## ZnInF5 [C2/c, no. 15], selenium-on-fluorine substitution (site 1 of 3), 1 in 20
HSE06 results
a-axis length: 8.922 angstrom
cell length b: 6.526 angstrom
lattice parameter c: 7.914 angstrom
average bond length at the dopant site (3 nearest neighbors): 2.524 angstrom
volume change per atom: 7.708 %

## 6R-tantalum(IV) selenide [R3m, no. 160], gadolinium-on-tantalum substitution (site 2 of 2), 1 in 8
r2SCAN+D3(BJ) results
density of states N(E) averaged over approximately EF ± 0.4 eV: 0.413 states/eV per atom
spin polarisation near the Fermi level: 7.86 %
total magnetic moment per cell: 7.313 μB
maximum spin magnetic moment on a single atom: 6.802 μB

## Ti3MoAl2 [P-3m1], (10-10) surface, 15.4 Å film
r2SCAN results
calculated E_gap: 0.00 eV

## Ti2Mn3Te4 [Cm]
PBEsol results
remark: doubtful
ΔHf: -0.33 eV atom⁻¹

## Ag3PO3 [R3c, no. 161]
WC results
calculated E_gap: 1.31 eV

## Y2NiZnO6 (11-20) [R-3, no. 148], 5.4 Å film
vdW-DF2 results
remark: doubtful: it includes the strain energy of another functional's geometry
surface energy γ: 0.93 J/m^2

## D03-ordered triiron aluminide, gold-on-iron substitution (next to 8 Fe), 1 in 24
PBEsol+DMFT results
maximum long-time d-shell magnetic moment in the paramagnetic phase: 2.309 μB
maximum equal-time d-shell moment: 2.607 μB

## RbYIn2Cl6 [R3, no. 146], sulfur-on-chlorine substitution (site 2 of 2), 1 in 24
PBEsol results
energy of substitution: 1.97 eV

## Sc4Ru3Si (110) [P4/mmm, no. 123], 11.4 Å film
r2SCAN+SOC results
density of states N(E) averaged over approximately EF ± 0.2 eV: 0.556 states/eV per atom

## Sr2Ag2In (100) [P4/mbm, no. 127], 8.1 Å film
LDA results
remark: doubtful
density of states N(E) averaged over approximately EF ± 0.2 eV: 0.596 states/eV per atom

## ScAgSe2 [P-3m1], (10-10) surface, 16.7 Å film
HSE06 results
mean nearest-neighbor separation: 2.707 angstrom
film thickness t from the outermost nuclear positions: 15.68 angstrom
minimum interatomic distance: 2.603 angstrom

## CoPt5Cu4 (101) [P4/mmm, no. 123], 10.8 Å film
PBEsol results
remark: doubtful: the cells may differ in a second way, such as a distortion that only some of them made, so their differences needn't come from the stated change
density of states N(E) averaged over approximately EF ± 0.2 eV: 0.965 states/eV per atom
spin polarisation near the Fermi level: -20.44 %
maximum spin magnetic moment on a single atom: 2.034 μB

## V2SnO6 [P-31m, no. 162], neutral lithium interstitial, 27-atom cell
AM05 results
density of states N(E) averaged over approximately EF ± 0.4 eV: 0.443 states/eV per atom
spin polarisation near the Fermi level: 69.52 %
total magnetic moment per cell: 6.61 μB
maximum spin magnetic moment on a single atom: 0.973 μB

## La2NSeF (110) [C2/m, no. 12], 3.8 Å film
PBEsol results
remark: doubtful: the cells may differ in a second way, such as a distortion that only some of them made, so their differences needn't come from the stated change
E_vac − E_CBM: 1.86 eV

## Cu2HfS3 [C2/m, no. 12]
PBEsol results
remark: without LO-TO splitting
highest phonon wavenumber at q = 0 (without LO–TO splitting): 360 cm⁻¹

## TaNbCSe2 [P3m1, no. 156]
r2SCAN+D3(BJ) results
density of states N(E) averaged over approximately EF ± 0.2 eV: 0.195 states/eV per atom

## IrNiSi4 [R-3m]
r2SCAN+SOC results
density of states N(E) averaged over approximately EF ± 0.4 eV: 0.214 states/eV per atom

## Ba2MgAu (110) [P4/mmm, no. 123], 11.4 Å film
r2SCAN results
work function φ: 2.38 eV

## Ir2Rh [P-3m1, no. 164]
HSEsol results
calculated E_gap: 0.00 eV

## HgP2 [Cm], (11-20) surface, 8.3 Å film
PBEsol results
surface energy γ: 0.61 J/m^2

## RbLuO2 [P63/mmc]
PBEsol results
G_Hill: 54.16 GPa
Young's modulus E in the Hill approximation: 135.9 GPa
single-crystal elastic constant C11: 202.5 GPa
single-crystal elastic constant C12: 56.24 GPa
single-crystal elastic constant C13: 36.41 GPa

## LuScO3 [P63/mmc], Y substituting for Sc, 1 in 6
mBEEF results
energy of substitution: 0.12 eV

## BeSeO [P213]
r2SCAN results
V/N: 11.5 Å³ per atom

## SnGeS2Se2 [P1]
HSE06+D3 results
calculated E_gap: 1.15 eV

## Mg2InN [R-3m, no. 166], neutral magnesium-on-indium antisite defect, 28-atom cell
SCAN results
density of states N(E) averaged over approximately EF ± 0.4 eV: 0.230 states/eV per atom

## CoAl [P3m1], (11-20) surface, 5.3 Å film
HSE03 results
maximum spin magnetic moment on a single atom: 2.029 μB

## ordered Cs2MgSn0.5Si0.5 [Amm2, no. 38]
BEEF-vdW results
B0: 10 GPa

## ordered Sn0.0625Ge0.375Si0.5625 [Pm, no. 6], phosphorus-on-silicon substitution (site 1 of 9), 1 in 18
LDA results
energy of substitution: 0.21 eV

## Sc2NiAs (010) [Amm2, no. 38], 9.1 Å film
HSE06 results
remark: doubtful: it includes the strain energy of another functional's geometry
surface energy γ: 1.71 J/m^2

## NiAuSn4 (001) [P21/c, no. 14], 13.2 Å film
r2SCAN+rVV10 results
work function φ: 4.49 eV

## AcLaTl2Te4 [P2/m]
r2SCAN results
B0: 29 GPa

## ordered Sc2Hf0.5Ti0.5O5 [Cm, no. 8], neutral vacancy on the oxygen sublattice (site 5 of 10), 48-atom cell
DD-RSH-CAM results
calculated largest gap near EF: 4.397 eV
calculated energy gap between occupied and unoccupied states: 2.224 eV